formula & space group & theory & vacuum work function [eV] \\
\hline
Y3GeC (100) & Pnma & PBEsol & 2.65 \\